Task: estimate the r2SCAN + transition-state theory with a kT/h prefactor result for an O vacancy in the interface region of SiO₂ on relaxed Si₀.₂₅Ge₀.₇₅(001) (0.1 Å into the Si0.25Ge0.75 from interface 1, total charge +1, reaction: Si-H-Si → Si-Si + H on a nearby anion) (remark: one path at one site in one model; the products have a lower arrangement; not checked against measurements).
Answer: log10 of the zero-point-corrected reverse rate per second (at 125 °C) 1.1 and log10 of the zero-point-corrected reverse rate per second (at 400 °C) 6.2